First-principles data

amorphous HfO2 film on amorphous InGa3Zn2O8, Ga atom (bonded to 4 O at 1.79 to 1.92 Å; 2.3 Å from the defect's centre; 2.0 Å into the amorphous InGa3Zn2O8 from the interface) at an O vacancy with added 2 F (charge 0; 2.4 Å into the amorphous InGa3Zn2O8 from the interface) in a stack / hybrid DFT (HSE06) (remark: one small model of the interface) / intrinsic-atomic-orbital (IAO) charge of Ga (ground state) 1.05 e
bare hexagonal La2O3(0001), ordered monolayer of the phosphonic acid C10H6F17O3P (R-PO(OH)2 → RPO3H* + H*, R = 1H,1H,2H,2H-perfluorodecyl, H* on a surface anion), 2.99 molecules per nm², 2 per cell / rev-vdW-DF2 (remark: this kind of calculation missed its lab check; protons moved, so the layer isn't quite the equation's product; includes a rearrangement of the surface) / monolayer thickness (from the uncoated surface's top atom to the molecules', not counting H) 13.3 Å
monoclinic HfO2 (P21/c), Mg on Hf's site next to Sn on Hf's site, charge -1, spin 1/2, about C1 symmetry, nucleus: O with 2 Hf at 1.98 to 2.01 Å and 1 Mg at 2.13 Å, 2.73 Å from the atom with the most spin / r2SCAN on HSE06 geometries (remark: this charge is never the stable one) / quadrupole coupling eQVzz/h of ¹⁷O 1.45 MHz / net spin on the atom (in its Voronoi cell) 0.055 electrons
amorphous SiO2 with one OH group to six Si (modelled as Si36O75H6), reaction Si-OH + HBr → Si-Br + H2O of one molecule with one Si-OH bond, at one 1.61 Å bond picked for a low transition state, with the attacked Si bonded to 4 O, and the leaving O to 1 H and 1 Si at an angle of 125° to the bond, at the transition state / r2SCAN+rVV10 (remark: the glass is a bond-switching model; the highest of 2 saddles) / imaginary wavenumber with the rest of the glass held still 89 cm-1 / distance from the attacked Si to the leaving O 1.97 Å / distance from the attacked Si to the molecule's Br 2.33 Å / distance from the molecule's Br to the transferred H 2.49 Å / distance from the leaving O to the transferred H 0.97 Å